| Crystal | Symmetry | System | Method | Remark | Result |
|---|---|---|---|---|---|
| zinc blende Al0.67Sc0.33N co-doped with 4.17% Mg and 4.17% Ti on the cation sites | - | stress-free, one quasi-random Al28Sc16Ti2Mg2N48 cell | HSE06 on r²SCAN+rVV10 geometries | not checked against measurements | energy referenced to the wurtzite polymorph 118.0 meV per formula unit |
| alpha-Al2O3 | R-3c | Sc on Al's site, charge +1, spin 1/2, about C1 symmetry, nucleus: O with 4 Al at 1.89 to 2.07 Å, 2.39 Å from the atom with the most spin | HSE | - | ¹⁷O principal hyperfine coupling constant (smallest in magnitude) 12.0 MHz; ¹⁷O principal hyperfine coupling constant (middle by magnitude) 12.1 MHz; largest-magnitude principal value of the ¹⁷O hyperfine tensor -123 MHz; core correction A_1c to the ¹⁷O Fermi-contact hyperfine coupling 37.7 MHz |